Calculated properties

At the ωB97M-V//r2SCAN+rVV10 level, MoO$_2$Cl$_2$ adsorbed on aminated monoclinic HfO$_2$(001), with 3.8 bridging NH$_2$ and 3.8 bridging OH per nm² (coverage 0.95 per nm², intact) (remark: not checked against measurements; the surface is metastable, as it has a lower form) shows a binding energy to the surface (negative if bound) of -2.01 eV. According to HSE06-D3//r2SCAN+rVV10, acetic acid adsorbed on amorphous SiO2 with 4.1 Si-CH3 per nm² (coverage 0.69 per nm², intact) (remark: not checked against measurements; one small patch, and a learned potential made the glass; at best metastable, as a reacted form is lower in r2SCAN+rVV10) has a binding energy to the surface (negative if bound) of -0.60 eV. According to r2SCAN+rVV10//rev-vdW-DF2, SiH$_3$OC(CH$_3$)(CHC(CH$_3$)(O))* on mixed Co/Si-terminated CoSi(100) (remark: the same calculation in rev-vdW-DF2 missed its lab check; a lower, chelated state may have been missed; the slab's lower magnetic state isn't used) has a ΔE$_{ads}$ (negative for stable adsorption) of -3.30 eV and a formation energy ΔE$_f$ with respect to gaseous CH$_4$, H$_2$O, SiH$_4$ and H$_2$ of 2.53 eV. According to RPBE//rev-vdW-DF2, SiH$_3$N(CH$_3$)$_2$ on Si-terminated CoSi$_2$(111) (remark: the same calculation in rev-vdW-DF2 missed its lab check) has a ΔE$_{ads}$ (negative for stable adsorption) of 0.07 eV and a formation energy ΔE$_f$ with respect to gaseous CH$_4$, NH$_3$, SiH$_4$ and H$_2$ of 2.20 eV. At the RPBE-D3//r2SCAN+rVV10 level, SiMe4 adsorbed on hydroxylated anatase TiO2(001), with 4.7 terminal OH per nm² (coverage 0.78 per nm², intact) (remark: not checked against measurements; the real surface's reconstruction is left out) shows a binding energy to the surface (negative if bound) of -0.55 eV. According to rev-vdW-DF2, tricarbonyl(1,3-cyclohexadiene)ruthenium adsorbed on bare β-Mo2N(001) (coverage 0.69 per nm², intact) (remark: the same calculation in r2SCAN+rVV10 missed its lab check; the surface is metastable, as it has a lower form; at best metastable, as a reacted form is lower in r2SCAN+rVV10) has a binding energy to the surface (negative if bound) of -3.16 eV. According to HSE06-D3//r2SCAN+rVV10, SiI4 adsorbed on Si(111), with one H on each top Si atom (coverage 0.87 per nm², intact) (remark: not checked against measurements) has a binding energy to the surface (negative if bound) of -0.72 eV. According to r2SCAN+rVV10//rev-vdW-DF2, SiBr$_2$Cl$_2$ on the Si-terminated (111) surface of C54-phase TiSi$_2$ (remark: the same calculation in rev-vdW-DF2 missed its lab check) has a ΔE$_{ads}$ (negative for stable adsorption) of -0.45 eV and a formation energy ΔE$_f$ with respect to gaseous HCl, SiH$_4$, HBr and H$_2$ of -3.67 eV. According to r2SCAN+rVV10, Nb(OEt)5 adsorbed on bare Cu(111) (coverage 0.67 per nm², intact) (remark: this method missed its lab check; counts from the monomer, though the vapour can be largely dimers) has a binding energy to the surface (negative if bound) of -1.80 eV. According to r2SCAN+rVV10//rev-vdW-DF2, CO on Si-terminated Mo$_3$Si(110) (remark: the same calculation in rev-vdW-DF2 missed its lab check) has a ΔE$_{ads}$ (negative for stable adsorption) of -1.72 eV and a formation energy relative to CH$_4$(g), H$_2$O(g) and H$_2$(g) of 1.35 eV. According to r2SCAN+rVV10//rev-vdW-DF2, HCl adsorbed on Si-terminated hexagonal MoSi2(10-11) (remark: the same calculation in rev-vdW-DF2 missed its lab check; some starts fell apart, so it may be short-lived) has a ΔE$_{ads}$ (negative for stable adsorption) of -0.26 eV. According to HSE06-D3//r2SCAN+rVV10, HfCl$_4$ at the β-Si$_3$N$_4$(0001) surface with F and NH densities of 6.0 and 6.0 per nm² (coverage 0.67 per nm², intact) (remark: not checked against measurements) has a binding energy to the surface (negative if bound) of -0.77 eV.